{"compound": "C14 NbCo2", "system": "Hf-on-Nb substitution (HfNb), 1 in 12", "method": "DFT-r2SCAN", "substitution energy [eV]": -0.39}
{"compound": "BaAg2GeSe4", "space_group": "I222", "system": "As-on-Se substitution (AsSe), 1 in 16", "method": "DFT-HSE06", "remark": "doubtful: it includes the strain energy of another functional's geometry", "substitution energy [eV]": 1.75}
{"compound": "Hf3NbCN2", "space_group": "I4mm", "system": "W-on-Hf substitution (WHf) (4-fold site), 1 in 15", "method": "DFT-r2SCAN", "substitution energy [eV]": 1.76}
{"compound": "AuCu3", "space_group": "P63/mmc", "system": "Mn substituting for Cu, 1 in 18", "method": "DFT-r2SCAN", "substitution energy [eV]": -0.29}
{"compound": "NaP2SbS6", "space_group": "P21", "system": "As-on-P substitution (AsP) (site 1 of 2), 1 in 8", "method": "TM", "remark": "doubtful: it includes the strain energy of another functional's geometry", "substitution energy [eV]": 0.98}
{"compound": "ordered Hf0.5Ti1.5CSe", "space_group": "P3m1", "system": "N-on-C substitution (NC) (next to 3 Hf and 3 Ti), 1 in 8", "method": "MACE-MPA-0+D3(BJ) (machine-learned potential)", "substitution energy [eV]": -1.59}
{"compound": "ordered MoS1.75Te0.25", "space_group": "P3m1", "system": "Re-on-Mo substitution (ReMo) (site 4 of 4), 1 in 12", "method": "r2SCAN+D3(BJ)", "substitution energy [eV]": 1.33}
{"compound": "Pb3Ga3Ge2SbO14", "space_group": "P321", "system": "Sc substituting for Pb, 1 in 6", "method": "DFT (LDA)", "remark": "doubtful: it includes the strain energy of another functional's geometry", "substitution energy [eV]": -3.74}
{"compound": "Y6PtIn2", "space_group": "P-62m", "system": "Ge-on-In substitution (GeIn), 1 in 6", "method": "DFT-PBEsol", "substitution energy [eV]": -0.75}
{"compound": "B8 BaO", "system": "Ca-on-Ba substitution (CaBa), 1 in 18", "method": "DFT-HSE06", "substitution energy [eV]": -0.08}
{"compound": "ScIn2GaN4", "space_group": "Cm", "system": "Zr substituting for Sc, 1 in 4", "method": "r2SCAN+D3(BJ)", "substitution energy [eV]": 1.69}
{"compound": "α-As2Te3", "space_group": "C2/m", "system": "Y substituting for Te (site 3 of 3), 1 in 18", "method": "vdW-DF2", "remark": "doubtful: it includes the strain energy of another functional's geometry", "substitution energy [eV]": -2.09}
{"compound": "ordered W0.75Mo0.25S0.75Te1.25", "space_group": "P1", "system": "Sb-on-S substitution (SbS) (site 3 of 3), 1 in 6", "method": "rev-vdW-DF2", "remark": "doubtful: it includes the strain energy of another functional's geometry", "substitution energy [eV]": 2.27}
{"compound": "Co3Si", "space_group": "P63/mmc", "system": "Mo substituting for Co, 1 in 18", "method": "DFT-HSE06", "substitution energy [eV]": 0.01}
{"compound": "6R-TaSe2", "system": "Cr-on-Ta substitution (CrTa) (site 1 of 2), 1 in 8", "method": "MACE-MPA-0 (machine-learned potential)", "remark": "doubtful: it includes the strain energy of another functional's geometry", "substitution energy [eV]": 0.80}
{"compound": "Ru4RhAl5", "space_group": "P4/mmm", "system": "Co-on-Ru substitution (CoRu) (site 1 of 2), 1 in 16", "method": "DFT-r2SCAN", "substitution energy [eV]": 0.37}
{"compound": "Pd3NiSe6", "space_group": "R3", "system": "S-on-Se substitution (SSe) (site 1 of 2), 1 in 24", "method": "DFT-PBEsol", "substitution energy [eV]": 0.02}
{"compound": "α-LaB3O6", "system": "Se-on-O substitution (SeO) (site 1 of 3), 1 in 36", "method": "SevenNet-0 (machine-learned potential)", "substitution energy [eV]": 5.17}
{"compound": "Ru2Al3", "space_group": "I4/mmm", "system": "Na substituting for Ru, 1 in 10", "method": "r2SCAN+SOC", "remark": "doubtful: it includes the strain energy of another functional's geometry", "substitution energy [eV]": 3.60}
{"compound": "blue gold (AuIn2)", "system": "Ti-on-In substitution (TiIn), 1 in 16", "method": "vdW-DF-C09", "remark": "doubtful: it includes the strain energy of another functional's geometry", "substitution energy [eV]": 0.45}
{"compound": "Ag4Sn2Se5", "space_group": "C2/m", "system": "Ga-on-Sn substitution (GaSn), 1 in 6", "method": "DFT-PBEsol", "substitution energy [eV]": 0.22}
{"compound": "δ-Al3Ni2", "system": "Sb-on-Al substitution (SbAl) (6-fold site), 1 in 18", "method": "DFT-r2SCAN", "remark": "doubtful", "substitution energy [eV]": 1.42}
{"compound": "La2Pd4As3Te", "space_group": "C222", "system": "Sn-on-As substitution (SnAs) (5-fold site), 1 in 9", "method": "DFT-PBEsol", "substitution energy [eV]": 0.23}
{"compound": "Zr3Pd4", "space_group": "R-3", "system": "Li substituting for Pd (site 2 of 3), 1 in 16", "method": "AM05", "remark": "doubtful: it includes the strain energy of another functional's geometry", "substitution energy [eV]": 1.25}